Simulation summary

At the GGA-PBEsol level, Te_Zn⁰ (site 1 of 3) in Zn₃HgCd₂Te₆ (P3m1) (36 atoms/cell) shows a mean outward shift of the defect site's first shell of neighbours of 0.326 Å and a largest shift of a host atom of 0.407 Å.
According to GGA-PBEsol, ZnLi₂Ge(110) (F4̄3m) (d_slab = 8.6 Å) has a surface energy of 0.73 J/m².
At the PET-OMat-S (machine-learned potential) level, Hf_Zr⁰ in ordered Ba₀.₅Sr₀.₅Hf₀.₅Zr₀.₅O₃ (P4/mmm) (40 atoms per supercell, pure elements as reference) shows a formation energy of -0.48 eV.
According to LDA, N_C in SiC (I4/mmm) (doped at 1 in 16, biaxially strained by +2% in the (001) plane) (remark: doubtful) has a density of states within about 0.4 eV of the Fermi level of 0.076 states/eV per atom.
According to GGA-PBE, NiCuBaAs₂(100) (I4̄m2) (d_slab = 4.2 Å) has a work function of 4.41 eV.
At the GGA-PBEsol level, MoWN(100) (I4̄m2) (d_slab = 8.5 Å) shows a density of states within about 0.2 eV of the Fermi level of 0.548 states/eV per atom.
According to SCAN, a sheet of Sb4Se3Te3 (C2/m) (1 layer) (remark: doubtful) has a hole mass (harmonic mean over directions) of 0.843 m_e.
At the GGA-PBE level, Va_N⁰ (next to 1 Nb, 3 Ta and 1 V) in VNb₂Ta₃N₆ (P3) (36 atoms per supercell, pure elements as reference) shows a formation energy of 2.97 eV.
At the GGA-PBEsol level, Ru substituting for Fe in Bi2FeAlO6 (R3) (1 in 4) (remark: not the ground state) shows a substitution energy of 1.42 eV.
According to LDA, a (112̄0)-oriented slab of PbTl (thickness ≈ 10 Å, indexed as {110} in the underlying cubic cell, In substituted for the outermost Pb) has a density of states within about 0.2 eV of the Fermi level of 0.501 states/eV per atom.
According to MACE-MPA-0 (machine-learned potential), VNiSi (F-43m) has a volume of 13.7 Å³ per atom.
At the GGA-PBEsol level, a sheet of Mo2SeTe3 (P21/m) (2 layers) shows a calculated smallest direct gap of 1.053 eV.
At the GGA-PBE level, InMg₅(101̄0) (P6̄2m) (d_slab = 14.4 Å) shows a mean distance to the nearest neighbour of 3.133 Å, a distance between the film's outermost nuclei of 12.77 Å and a shortest distance between two atoms of 3.096 Å.
According to GGA-PBE, Va_O⁰ (next to 3 In and 1 Zn) in ZnGaInO₄ (R3m) (28 atoms per supercell, pure elements as reference) has a formation energy of 3.99 eV.
According to GGA-PBE, Ni₃Co₂Si₁₀ (C2/m) has a density of states within about 0.4 eV of the Fermi level of 0.195 states/eV per atom.
At the GGA-PBE level, the (110) surface of CuAlTe2 (I-42d) (4.3 Å film) shows a calculated smallest direct gap of 1.893 eV. Experimentally, bulk CuAlTe2 (I-42d) has a band gap of 2.06 eV (approximate).
At the GGA-PBE level, a sheet of HfTe3 shows a calculated gap between filled and empty levels of 0.000 eV.
According to GGA-PBE, the (100) surface of OsRuAl4 (C2/m) (16.7 Å film) (remark: doubtful: it includes the strain energy of another functional's geometry) has a surface energy of 1.78 J/m².
At the PBEsol+D3(BJ) level, the (100) surface of BaAl4 (I4/mmm) (9.0 Å film) shows a density of states within about 0.2 eV of the Fermi level of 0.487 states/eV per atom.
At the GGA-PBEsol level, P_Ge (next to 2 Ge and 2 Sn) in ordered Sn₀.₅Ge₀.₅ (Pm) (with 25% phosphorus) shows a lattice constant a of 5.828 Å, a lattice constant b of 4.478 Å, a lattice constant c of 8.544 Å, a mean distance from the doped site to its 4 nearest neighbours of 2.516 Å and a change in volume per atom of -2.177 %.
At the GGA-PBE level, a neutral N vacancy in Nb2CN (Pmmn) (32-atom cell, from the pure elements) (remark: doubtful: it includes the strain energy of another functional's geometry) shows a formation energy of 1.34 eV.
According to r2SCAN+D3(BJ), Sb substituting for Sn in ZrSnSSe3 (P3m1) (1 in 4) has a lattice constant a of 3.776 Å, a lattice constant c of 12.30 Å, a mean distance from the doped site to its 6 nearest neighbours of 2.741 Å and a change in volume per atom of 0.360 %.
According to r²SCAN, N_Al⁰ in a sheet of AlN (32-atom supercell, Al-rich conditions) (remark: doubtful: it includes the strain energy of another functional's geometry) has a formation energy of 11.81 eV.
At the GGA-PBE level, the (110) surface of chalcopyrite CuAlS2 (I-42d) (5.7 Å film) shows an ionization potential of 5.70 eV.